Computed values

We ran rev-vdW-DF2 on the band of the wag of NH2 bonded to Si (one mode per cell) at the reacting site before the step N-H* + SiMe3(NMe2) → N-SiMe3* + HNMe2 on amorphous Si3N4 surface terminated with 4.3 NH2 and 4.3 NH groups per nm² (supercell cross-section 1.2 nm²) (remark: such values missed their lab check in r2SCAN+rVV10; one small patch, and a learned potential made the glass; less sure, as it couples to atoms that were held) and found that its harmonic frequency ω is 663 cm⁻¹.
When Sc(Me-amd)Cp2 adsorbed on Al/Sc-terminated Al3Sc(111) precovered with 10.3 Sc per nm² (2.03 nm² cell, Me-amd: N,N'-dimethylacetamidinate) is calculated with rev-vdW-DF2 (remark: this method missed its lab check on clean surfaces; the program warned about an electronic state; an adsorbate's ring lies on the surface, and has nearly left its metal; an adsorbed state may be short-lived; it may split as it lands; it binds differently on the clean surface), the ΔE_ads relative to the clean surface (positive = weaker adsorption) is -2.93 eV.
When an interstitial silicon atom in Ga3AlP4 [P-43m, cubic] (ordered alloy, chemical potentials referenced to the elemental phases) is calculated with DFT-HSE06 (remark: a lower state may be missing; not checked against measurements), the charge-state +2 formation energy (EF at the VB maximum) is 2.25 eV.
We ran a collision-limit estimate on CCSD(T)//PBE0-D3(BJ) on the gas-phase reaction Cu(iPr-amd) → Cu + iPr-amd (iPr-amd: N,N'-diisopropylacetamidinato) (remark: not checked against measurements; the program warned about an electronic state) and found that its upper bound on log10(k∞/s⁻¹) at 200 °C is -15.3, its upper bound on log10(k∞/s⁻¹) at 300 °C is -9.6 and its upper bound on log10(k∞/s⁻¹) at 400 °C is -5.6.